* substitutional chlorine impurity (Cl_O) in amorphous InGaZnO₄ prepared by melt quenching at 3 K/ps, at an O site originally bonded to Ga at 1.87 Å, Zn at 2.06 Å, In at 2.12 Å: r2SCAN meta-GGA (remark: a learned potential made the glass; not checked against measurements; one site in one model; in a larger cell the conduction band may take its electrons) trap depth E_c − E_t (1-/1+) -0.98 eV